Relaxed structures from a DFT study of In on Ga's site at the perfect screw dislocation in GaP (F-43m)

They can include metastable forms and reference structures, such as a clean host or a free molecule. Learned potentials proposed many of the starting structures, and made any amorphous part.

The defect in the dipole's cell (Ga287InP288), relaxed in r2SCAN:
576
Lattice="20.4179 -18.8984 1.9269 19.8643 18.8984 -1.9277 0 0 15.4207" pbc="T T T"
Ga 28.948 9.836 -0.938
P 13.279 8.98 -0.726
P 26.709 9.098 -0.728
Ga 13.297 6.619 -0.647
P 20.078 9.01 -0.621
Ga 15.494 9.784 -0.591
Ga 22.27 9.863 -0.567
Ga 24.453 13.036 -0.574
P 17.796 5.887 -0.481
P 24.485 5.942 -0.542
Ga 20.032 6.665 -0.487
P 15.531 12.148 -0.538
P 22.227 12.228 -0.488
Ga 17.742 12.991 -0.468
Ga 17.825 3.528 -0.342
P 17.723 15.344 -0.324
Ga 19.944 16.144 -0.286
Ga 39.155 0.392 0.022
P 19.872 18.499 -0.03
Ga 5.564 0.459 0.098
Ga 28.858 0.523 0.232
P 24.704 -3.516 0.377
Ga 13.577 -2.843 0.368
P 5.473 2.806 0.371
Ga 34.586 3.473 0.407
Ga 26.928 -2.699 0.466
P 32.366 2.632 0.565
Ga 7.698 3.554 0.609
Ga 11.35 -6.053 0.742
P 11.395 -3.735 0.661
P 7.697 5.925 0.713
P 29.221 -6.677 0.814
Ga 30.08 6.685 0.866
P 30.086 9.048 0.942
Ga 9.928 6.669 1.03
P 9.93 9.036 0.952
P 9.09 -6.701 1.072
Ga 31.439 -5.905 1.156
P 31.419 -3.509 1.248
Ga 27.832 3.672 1.242
P 27.827 6.002 1.167
Ga 12.169 9.782 1.168
Ga 25.594 9.883 1.24
P 12.228 2.668 1.295
P 14.416 5.833 1.326
P 25.591 12.25 1.309
Ga 16.637 6.624 1.423
Ga 23.367 6.725 1.394
P 16.52 8.969 1.368
P 23.363 9.088 1.367
In 18.878 9.823 1.421
Ga 14.403 12.933 1.375
P 4.557 -3.497 1.519
Ga 33.665 -2.807 1.524
Ga 6.769 -2.662 1.45
P 10.299 -0.557 1.502
P 25.629 2.796 1.519
Ga 14.442 3.477 1.471
P 21.144 5.916 1.469
P 18.87 12.328 1.475
Ga 21.113 13.03 1.465
P 18.95 2.741 1.622
Ga 21.166 3.554 1.605
P 21.073 15.381 1.616
P 33.524 -0.456 1.827
Ga 12.437 0.346 1.847
Ga 25.588 0.425 1.828
P 16.823 -0.435 1.95
P 23.409 -0.383 1.911
Ga 2.199 0.426 1.926
Ga 19.029 0.387 1.899
Ga 35.769 0.365 1.926
P 6.686 -0.323 2.005
P 19.224 -16.152 2.2
Ga 21.439 -15.334 2.216
P 21.336 -3.548 2.203
Ga 16.887 -2.791 2.19
Ga 23.55 -2.729 2.241
P 19.146 -6.716 2.35
P 14.673 -3.604 2.315
P 35.727 2.711 2.289
Ga 4.361 3.588 2.31
P 21.415 -12.975 2.35
Ga 16.936 -12.248 2.393
Ga 23.637 -12.172 2.424
P 16.931 -9.885 2.445
Ga 19.156 -9.077 2.397
Ga 14.684 -5.963 2.443
Ga 21.368 -5.906 2.355
P 14.709 -13.056 2.487
P 23.634 -9.809 2.453
P 25.865 -6.64 2.511
P 28.129 -3.485 2.526
Ga 10.196 -2.803 2.498
Ga 25.859 -9.002 2.583
P 8.822 2.884 2.624
Ga 31.218 3.495 2.625
Ga 12.46 -9.108 2.652
P 12.462 -6.752 2.667
Ga 28.104 -5.861 2.687
P 31.222 5.865 2.723
Ga 28.885 0.562 2.85
Ga 8.744 0.564 2.897
Ga 28.954 9.854 2.919
P 11.072 5.868 3.025
P 32.598 -6.758 3.079
Ga 7.965 -5.863 3.059
P 28.966 2.882 3.123
Ga 11.075 3.496 3.122
Ga 26.712 6.738 3.144
P 26.717 9.099 3.141
P 7.987 -3.486 3.22
Ga 30.338 -2.8 3.247
Ga 13.3 6.646 3.216
P 13.269 9.015 3.157
P 24.487 5.947 3.316
Ga 15.492 9.796 3.299
Ga 22.266 9.856 3.331
P 15.52 12.161 3.318
Ga 24.451 13.027 3.277
P 34.812 -3.605 3.431
Ga 24.505 3.586 3.436
P 17.789 5.875 3.374
Ga 20.026 6.656 3.408
P 22.225 12.22 3.366
Ga 17.733 13.001 3.423
Ga 3.419 -2.707 3.504
P 15.588 2.699 3.457
Ga 17.812 3.513 3.516
P 20.076 9.003 3.46
Ga 37.023 -2.783 3.554
P 22.291 2.773 3.551
P 17.709 15.354 3.558
Ga 19.932 16.151 3.578
P 26.828 -0.327 3.741
P 3.271 -0.365 3.836
P 20.15 -0.407 3.848
P 36.962 -0.427 3.794
Ga 15.63 0.354 3.819
Ga 22.342 0.419 3.818
Ga 39.169 0.391 3.846
P 19.847 18.505 3.84
P 13.383 -0.46 3.92
Ga 5.451 0.434 3.919
Ga 32.582 0.355 3.901
P 22.564 -16.119 4.121
P 18.01 -3.581 4.13
Ga 20.221 -2.761 4.103
Ga 18.087 -15.378 4.158
P 24.696 -3.501 4.228
Ga 13.525 -2.81 4.223
P 30.444 -0.552 4.244
P 5.487 2.803 4.228
P 18.065 -13.016 4.3
Ga 20.289 -12.205 4.286
P 20.281 -9.844 4.327
P 22.5 -6.673 4.307
Ga 18.031 -5.94 4.272
Ga 26.908 -2.665 4.295
Ga 34.594 3.498 4.279
P 24.757 -12.952 4.358
Ga 15.815 -9.108 4.389
Ga 22.507 -9.036 4.364
P 15.811 -6.748 4.356
Ga 24.726 -5.865 4.395
Ga 13.59 -12.267 4.46
Ga 26.981 -12.167 4.529
P 13.593 -9.91 4.53
P 26.98 -9.809 4.534
P 11.279 -3.509 4.497
P 32.379 2.68 4.451
Ga 7.69 3.674 4.506
Ga 11.301 -5.904 4.591
P 7.681 6.004 4.582
P 29.228 -6.701 4.673
Ga 30.076 6.671 4.713
Ga 29.215 -9.061 4.755
P 9.927 9.047 4.814
P 30.083 9.037 4.79
P 9.082 -6.675 4.933
Ga 9.933 6.683 4.886
Ga 31.489 -6.054 5.004
P 27.844 5.926 5.033
P 31.535 -3.735 5.083
Ga 27.843 3.555 5.136
Ga 12.159 9.79 5.065
Ga 25.599 9.889 5.101
P 12.225 2.631 5.181
P 14.431 5.839 5.179
P 16.655 9.014 5.222
P 23.383 9.082 5.238
P 25.579 12.248 5.168
Ga 14.402 12.93 5.247
Ga 6.788 -2.698 5.28
Ga 14.446 3.469 5.334
P 21.15 5.896 5.339
Ga 16.659 6.649 5.278
Ga 23.367 6.719 5.254
Ga 18.883 9.822 5.306
P 18.873 12.188 5.32
Ga 21.098 12.999 5.317
P 4.563 -3.511 5.367
Ga 33.716 -2.842 5.378
P 25.618 2.804 5.375
Ga 8.717 0.523 5.515
P 18.949 2.738 5.474
Ga 21.17 3.543 5.465
P 21.07 15.361 5.464
Ga 25.707 0.458 5.648
P 33.781 -0.486 5.7
P 16.819 -0.443 5.746
Ga 19.015 0.383 5.723
P 6.579 -0.372 5.793
P 23.49 -0.369 5.762
Ga 2.192 0.426 5.813
Ga 35.931 0.368 5.786
Ga 12.353 0.318 5.915
Ga 16.878 -2.796 6.03
P 19.224 -16.155 6.05
Ga 21.439 -15.34 6.067
P 14.667 -3.613 6.138
P 21.348 -3.539 6.065
Ga 23.563 -2.717 6.103
P 35.756 2.708 6.139
P 21.416 -12.98 6.204
P 19.152 -6.71 6.21
Ga 21.374 -5.9 6.213
Ga 4.358 3.587 6.151
Ga 16.941 -12.239 6.252
Ga 23.638 -12.174 6.279
P 16.936 -9.877 6.305
P 23.629 -9.814 6.307
Ga 19.16 -9.071 6.255
Ga 14.681 -5.971 6.284
P 14.716 -13.039 6.354
Ga 25.857 -9.024 6.433
P 25.853 -6.662 6.36
P 28.089 -3.516 6.35
P 8.821 2.762 6.413
Ga 12.456 -9.114 6.473
P 12.454 -6.754 6.462
Ga 28.084 -5.878 6.53
P 30.431 -0.572 6.547
Ga 31.182 3.502 6.506
Ga 10.198 -2.894 6.567
P 31.208 5.871 6.583
Ga 28.955 9.837 6.774
Ga 7.947 -5.873 6.928
Ga 30.337 -2.896 6.889
P 10.291 -0.57 6.909
P 11.064 5.865 6.874
P 32.591 -6.75 6.995
P 28.964 2.762 7.043
Ga 11.039 3.499 6.951
Ga 26.708 6.743 6.972
P 13.306 8.984 6.998
P 26.719 9.097 6.988
P 7.95 -3.511 7.107
Ga 13.305 6.625 7.066
Ga 15.532 9.786 7.138
Ga 24.452 13.034 7.137
P 17.797 5.887 7.229
P 24.489 5.939 7.171
Ga 20.021 6.691 7.247
P 20.014 9.054 7.221
Ga 22.239 9.864 7.168
P 15.532 12.147 7.173
P 22.225 12.227 7.223
P 34.806 -3.609 7.32
P 15.615 2.709 7.317
Ga 24.502 3.579 7.308
Ga 17.752 12.959 7.258
Ga 37.012 -2.778 7.435
Ga 3.422 -2.715 7.353
P 22.288 2.765 7.409
Ga 17.827 3.529 7.37
P 17.73 15.319 7.399
Ga 19.942 16.138 7.426
Ga 32.493 0.318 7.541
Ga 22.335 0.411 7.647
P 3.347 -0.365 7.694
P 20.124 -0.404 7.691
P 26.721 -0.375 7.662
P 36.957 -0.429 7.716
Ga 15.792 0.366 7.67
Ga 39.156 0.391 7.735
P 19.871 18.493 7.682
P 13.641 -0.485 7.756
Ga 5.564 0.46 7.808
Ga 28.859 0.522 7.942
P 22.558 -16.117 7.981
Ga 18.102 -15.368 8.014
P 17.994 -3.575 7.983
Ga 20.208 -2.759 7.954
Ga 20.294 -12.204 8.14
Ga 18.022 -5.935 8.126
P 24.705 -3.518 8.086
Ga 13.577 -2.841 8.079
P 5.474 2.807 8.081
Ga 34.587 3.472 8.118
P 18.073 -13.011 8.155
P 24.759 -12.95 8.216
P 20.284 -9.844 8.181
Ga 15.806 -9.102 8.245
Ga 22.508 -9.039 8.22
P 15.799 -6.74 8.212
P 22.501 -6.679 8.163
Ga 24.726 -5.876 8.25
Ga 26.928 -2.7 8.176
Ga 13.579 -12.252 8.318
P 32.367 2.631 8.275
Ga 7.699 3.555 8.32
Ga 26.978 -12.147 8.414
P 13.575 -9.884 8.385
P 26.979 -9.791 8.404
P 11.396 -3.733 8.372
P 7.699 5.926 8.423
P 29.22 -6.677 8.525
Ga 11.352 -6.052 8.452
Ga 29.218 -9.046 8.617
Ga 30.083 6.684 8.575
Ga 9.931 6.671 8.74
P 9.935 9.038 8.662
P 30.092 9.048 8.652
P 9.092 -6.7 8.782
Ga 31.438 -5.903 8.867
P 27.831 6 8.877
Ga 12.176 9.783 8.878
Ga 25.597 9.883 8.95
P 31.418 -3.508 8.96
P 12.238 2.68 9.006
Ga 27.834 3.67 8.952
P 14.438 5.858 9.037
P 25.593 12.25 9.019
Ga 16.665 6.657 9.134
Ga 23.369 6.724 9.104
P 16.655 9.019 9.083
P 23.367 9.087 9.077
Ga 18.881 9.824 9.131
Ga 14.404 12.933 9.086
P 4.555 -3.499 9.23
Ga 33.664 -2.807 9.235
Ga 6.767 -2.663 9.162
P 10.303 -0.552 9.213
P 25.632 2.793 9.229
Ga 14.454 3.495 9.181
P 21.146 5.912 9.179
P 18.869 12.186 9.181
Ga 21.091 12.994 9.175
P 18.951 2.74 9.333
Ga 21.167 3.551 9.316
P 21.058 15.352 9.327
P 33.523 -0.456 9.538
Ga 25.59 0.422 9.538
P 23.411 -0.389 9.621
Ga 2.198 0.422 9.637
Ga 12.441 0.354 9.556
Ga 19.03 0.387 9.61
Ga 35.768 0.365 9.64
P 16.824 -0.434 9.66
P 6.686 -0.324 9.716
P 19.224 -16.153 9.912
Ga 21.439 -15.335 9.928
P 21.336 -3.549 9.913
Ga 16.887 -2.791 9.9
P 14.674 -3.604 10.025
Ga 23.551 -2.733 9.951
P 35.727 2.711 10.001
Ga 4.36 3.586 10.021
P 21.414 -12.976 10.061
Ga 16.936 -12.249 10.104
Ga 23.636 -12.172 10.135
Ga 19.156 -9.078 10.108
P 19.146 -6.717 10.06
Ga 21.368 -5.907 10.065
P 14.709 -13.057 10.198
P 16.931 -9.885 10.155
P 23.632 -9.809 10.164
P 25.863 -6.64 10.222
Ga 14.685 -5.963 10.154
P 28.127 -3.484 10.236
Ga 10.198 -2.8 10.209
Ga 25.856 -9.002 10.294
P 8.824 2.885 10.334
Ga 31.219 3.495 10.335
Ga 12.464 -9.107 10.362
P 12.463 -6.752 10.377
Ga 28.103 -5.86 10.397
P 31.223 5.865 10.433
Ga 8.744 0.564 10.606
Ga 28.885 0.562 10.56
Ga 28.959 9.854 10.626
P 11.077 5.871 10.734
P 32.599 -6.757 10.789
Ga 7.966 -5.862 10.77
P 28.967 2.882 10.834
Ga 11.077 3.498 10.832
P 26.725 9.097 10.845
P 7.988 -3.485 10.93
Ga 13.306 6.65 10.924
Ga 26.715 6.736 10.853
P 13.295 9.018 10.855
Ga 30.336 -2.799 10.957
P 24.491 5.944 11.024
P 20.011 9.046 11.039
Ga 15.527 9.798 10.993
Ga 22.236 9.857 11.017
P 15.521 12.161 11.028
Ga 24.45 13.025 10.986
P 34.812 -3.606 11.141
Ga 24.508 3.583 11.145
P 17.79 5.876 11.084
Ga 20.015 6.683 11.095
P 22.224 12.218 11.076
Ga 17.744 12.967 11.115
Ga 3.407 -2.725 11.215
P 15.59 2.702 11.167
Ga 17.813 3.514 11.226
Ga 37.025 -2.789 11.265
P 22.296 2.764 11.256
P 17.714 15.329 11.257
Ga 19.93 16.144 11.286
P 3.265 -0.378 11.546
P 36.962 -0.431 11.505
P 26.828 -0.327 11.452
Ga 15.631 0.356 11.529
Ga 22.344 0.412 11.527
P 19.845 18.499 11.549
P 13.384 -0.459 11.629
P 20.151 -0.409 11.558
Ga 5.445 0.426 11.629
Ga 32.581 0.356 11.611
Ga 39.168 0.389 11.556
P 22.564 -16.122 11.832
P 18.01 -3.582 11.84
Ga 20.221 -2.763 11.813
Ga 18.087 -15.378 11.869
P 24.696 -3.502 11.94
Ga 13.526 -2.809 11.932
P 5.485 2.797 11.938
P 18.065 -13.017 12.011
Ga 20.288 -12.206 11.997
P 20.281 -9.844 12.038
P 22.499 -6.674 12.017
Ga 18.031 -5.94 11.982
Ga 26.908 -2.665 12.006
P 30.443 -0.552 11.954
Ga 34.593 3.5 11.989
P 24.757 -12.954 12.068
Ga 15.816 -9.108 12.1
Ga 22.506 -9.037 12.076
P 15.812 -6.748 12.066
Ga 24.725 -5.865 12.106
Ga 13.591 -12.267 12.17
Ga 26.981 -12.168 12.239
P 13.594 -9.91 12.241
P 26.979 -9.81 12.243
P 11.28 -3.509 12.207
P 32.379 2.681 12.162
Ga 7.687 3.671 12.215
Ga 11.302 -5.904 12.3
P 7.68 6.001 12.291
P 29.227 -6.7 12.383
Ga 30.076 6.671 12.424
Ga 29.213 -9.061 12.462
P 9.928 9.047 12.516
P 30.083 9.037 12.501
P 9.084 -6.675 12.643
Ga 9.932 6.682 12.593
Ga 31.488 -6.052 12.713
P 27.844 5.926 12.743
P 31.533 -3.734 12.793
Ga 27.843 3.555 12.847
Ga 12.16 9.791 12.757
Ga 25.598 9.888 12.794
P 12.224 2.63 12.89
P 14.431 5.839 12.889
P 16.653 9.014 12.933
P 23.382 9.081 12.916
P 25.579 12.246 12.877
Ga 6.786 -2.7 12.99
Ga 14.446 3.469 13.044
P 21.15 5.894 13.018
Ga 16.658 6.649 12.988
Ga 23.366 6.717 12.957
Ga 18.882 9.821 12.951
P 18.873 12.186 13.031
Ga 14.402 12.931 12.956
Ga 21.098 12.998 13.026
P 4.562 -3.514 13.078
Ga 33.715 -2.841 13.087
P 25.618 2.805 13.086
Ga 8.714 0.52 13.224
P 18.949 2.737 13.183
Ga 21.169 3.541 13.159
P 21.069 15.36 13.174
P 33.78 -0.485 13.41
Ga 19.015 0.383 13.433
Ga 25.707 0.458 13.359
P 6.577 -0.374 13.503
P 16.819 -0.443 13.455
P 23.49 -0.369 13.473
Ga 2.189 0.422 13.523
Ga 35.929 0.372 13.493
Ga 12.352 0.317 13.625
Ga 16.878 -2.796 13.74
P 19.224 -16.157 13.761
Ga 21.439 -15.342 13.777
P 14.667 -3.613 13.848
P 21.348 -3.539 13.776
Ga 23.563 -2.717 13.814
P 35.755 2.712 13.848
P 21.416 -12.982 13.914
P 19.152 -6.71 13.921
Ga 21.374 -5.9 13.924
Ga 4.356 3.585 13.861
Ga 16.941 -12.238 13.963
Ga 23.638 -12.175 13.989
P 16.936 -9.876 14.016
P 23.63 -9.815 14.017
Ga 19.16 -9.071 13.966
Ga 14.681 -5.972 13.994
P 14.716 -13.037 14.065
Ga 25.858 -9.024 14.143
P 25.853 -6.662 14.071
P 28.088 -3.515 14.061
P 8.817 2.759 14.123
Ga 12.456 -9.114 14.184
P 12.453 -6.754 14.173
Ga 28.084 -5.878 14.24
Ga 31.181 3.503 14.217
Ga 10.197 -2.896 14.276
P 30.43 -0.571 14.258
P 31.207 5.872 14.294
Ga 7.947 -5.874 14.637
Ga 30.336 -2.896 14.599
P 10.29 -0.571 14.618
P 11.058 5.861 14.583
P 32.592 -6.749 14.703
Ga 11.034 3.494 14.66
Ga 26.704 6.745 14.681
P 7.949 -3.512 14.816
P 28.963 2.763 14.755
P 34.806 -3.608 15.027
P 15.614 2.706 15.027
Ga 24.5 3.581 15.017
Ga 37.012 -2.775 15.128
Ga 3.421 -2.716 15.064
P 22.283 2.772 15.113
Ga 32.493 0.319 15.251
P 3.346 -0.366 15.404
P 20.123 -0.403 15.401
P 26.721 -0.374 15.374
P 36.956 -0.426 15.417
Ga 15.791 0.364 15.379
Ga 22.333 0.416 15.355
P 13.64 -0.487 15.466
P 22.557 -16.12 15.691
Ga 18.102 -15.367 15.723
P 17.994 -3.575 15.693
Ga 20.208 -2.758 15.664
Ga 20.294 -12.203 15.85
Ga 18.021 -5.935 15.837
P 18.073 -13.01 15.865
P 24.759 -12.952 15.926
P 20.285 -9.844 15.892
Ga 22.509 -9.038 15.931
P 15.798 -6.739 15.923
P 22.501 -6.678 15.874
Ga 13.578 -12.251 16.029
Ga 15.805 -9.102 15.956
Ga 24.727 -5.875 15.961
Ga 26.978 -12.148 16.124
P 13.573 -9.883 16.097
P 26.981 -9.792 16.112
Ga 29.222 -9.047 16.323
